Computed values

According to hybrid DFT (HSE06), a (100)-oriented surface of MgPb$_4$S$_4$Se (No. 44) (film thickness 4.1 Å) has a calculated minimum direct energy gap of 2.492 eV.